Simulation summary

Crystal	Case	Method	Remark	W_cl inside Ir (interfacial Ir layer stays attached) [J m-2]
the coincidence interface of Ir(111) with Ti-terminated TiN(111)	matched at 16:13 surface cells, rotated by 13.9°, TiN strained by 0.8% and 0.8%	PBEsol	not checked against measurements; an idealized interface	4.05